Computed values

At the PBEsol+D3(BJ) level, Cs4MgCdSn2 intermetallic (space group C2/m, monoclinic) (ordered, space group C2/m, 33% unlike pairs) (remark: doubtful: it includes the strain energy of another functional's geometry) shows a formation enthalpy of -0.27 eV atom⁻¹.
At the MACE-MPA-0 (machine-learned potential) level, MgGa2O4 (space group Cmce) shows a formation enthalpy of -2.23 eV atom⁻¹.
At the rVV10 level, the hafnium niobium zirconium sulfide HfNbZrS6 (space group R3, rhombohedral) shows a formation enthalpy of -1.47 eV atom⁻¹.
According to DFT-PBEsol, Cu2MnGa intermetallic (space group Fm-3m, cubic) has a formation enthalpy of -0.02 eV atom⁻¹.
At the DFT-PBEsol level, the strontium magnesium oxide SrMgO4 (space group C2, monoclinic) shows a formation enthalpy of -1.78 eV atom⁻¹.
At the r²SCAN+D3(BJ) level, C5H5NO3 (space group P-1, triclinic) shows a formation enthalpy of -0.40 eV atom⁻¹.
According to DFT-PBEsol, ZnGdAsO (space group P4/nmm, tetragonal) has a formation enthalpy of -1.87 eV atom⁻¹.
According to DFT (LDA), Nb3TaRu4 intermetallic (space group P4/mmm, tetragonal) (remark: doubtful: it includes the strain energy of another functional's geometry) has a formation enthalpy of -0.20 eV atom⁻¹.